NH2-terminated α-cristobalite SiO2(101) (4.9 NH2/nm²), surface Si atom (bonded to 3 O and N; 1.9 Å below the surface's top heavy atom; one of 4 alike) | PBEsol ΔSCF on r2SCAN+rVV10 geometries (remark: its lab check passed, but had no case like this; one of several forms of this termination; the surface is metastable, as it has a lower form) | Si 2p3/2 binding energy (referenced to the vacuum level, calibrated to one measured line): 106.62 eV | EB(Si 2p3/2) − EB(substrate Si 2p3/2): -0.18 eV
unpassivated silicon (100) in the p(2×2) tilted-dimer structure, surface Si atom (bonded to 3 Si, and to O of the adsorbate; 0.4 Å below the adsorbate-free surface's top heavy atom) beside intact adsorbed HCOOH, surface coverage 0.85 nm⁻² | HSE06 ΔSCF on r2SCAN+rVV10 geometries (remark: at best metastable, as a reacted form is lower) | BE(Si 2p3/2) relative to E_vac of the surface prior to adsorption (single-line experimental calibration): 104.91 eV | EB(Si 2p3/2) − EB(substrate Si 2p3/2): 0.61 eV
clean (010) face of orthorhombic NiSi (Pnma, shortest axis b), Si atom (in H7NSi3; bonded to 2 H and N, and to Ni of the surface) of reacted trisilylamine (split into H7NSi3 (on Ni and Si), H (on Si) and H (on Ni)), surface coverage 0.89 nm⁻² | RPBE ΔSCF on r2SCAN+rVV10 geometries (remark: its lab check passed, but had no case like this; the thin slab distorts; the surface is metastable, as it has a lower form; other products may be lower) | BE(Si 2p3/2) relative to the Fermi edge with single-line experimental calibration: 100.36 eV | EB(Si 2p3/2) − EB(substrate Si 2p3/2): 0.68 eV